{"formula": "AlBNP", "sg": "P-6m2", "xc": "DFT (LDA)", "remark": "without LO-TO splitting", "top optical phonon [cm-1]": 1036}
{"formula": "CdLu2S4 thiospinel", "case": "+1.6% biaxial (001) strain at constant perpendicular cell length", "xc": "MACE-MPA-0 (machine-learned potential)", "energy relative to the unstrained cell [meV/atom]": 5.465, "mean in-plane stress, positive in tension [GPa]": 2.151}